* orthorhombic Cu1 O2 Sr1(101) slab [Cmcm, no. 63]: r2SCAN+U surface energy 0.85 J/m²
* monoclinic Be1 Mg15 S8 Te8(22-1) slab [C2, no. 5]: DFT (r2SCAN) surface energy 0.48 J/m²